* Al3InP3Sb (R3m, rhombohedral), Zn dopant on an Al site (next to 4 P), 1 of 12 replaced: optPBE-vdW (remark: doubtful: the moment doesn't fit the electron count, so bands are partly filled on this k-mesh) total spin magnetic moment of the cell 0.551 μB, largest local spin magnetic moment μ_spin 0.054 μB
* SrCF (C2/m), B substituting for C, 1 in 8: mTASK total spin magnetic moment of the cell 0.999 μB, largest local spin magnetic moment μ_spin 0.457 μB
* ZnAg2SiTe4 (I-4, tetragonal), I dopant on a Te site, 1 of 20 replaced: r2SCAN+D3(BJ)-ATM total spin magnetic moment of the cell 1 μB, largest local spin magnetic moment μ_spin 0.294 μB
* Cs2Cu3HfF12 (R-3m), neutral F interstitial, 36-atom cell: r2SCAN+D3(BJ) (remark: not the ground state) total spin magnetic moment of the cell 7 μB, largest local spin magnetic moment μ_spin 0.998 μB
* C-type Y2O3, Ta dopant on an Y site (site 1 of 2), 1 of 16 replaced: PBEsol+SOC (remark: doubtful: the moment doesn't fit the electron count, so bands are partly filled on this k-mesh) total spin magnetic moment of the cell 1.817 μB, largest local spin magnetic moment μ_spin 0.674 μB, maximum absolute m_orb over all atomic sites 0.066 μB
* Ta2VO6 (P42/mnm), F substituting for O (site 2 of 2), 1 in 24: GGA-PBEsol (remark: not the ground state; doubtful: the moment doesn't fit the electron count, so bands are partly filled on this k-mesh) total spin magnetic moment of the cell 11.4 μB, largest local spin magnetic moment μ_spin 1.963 μB
* GdTlSe2 (R-3m), Hg substituting for Tl, 1 in 7: HSE06 (remark: doubtful) total spin magnetic moment of the cell 50 μB
* wolframite-type InVO4 (P2/c), Br substituting for O (2-fold site), 1 in 16: MS-PBEl total spin magnetic moment of the cell 0.999 μB, largest local spin magnetic moment μ_spin 0.949 μB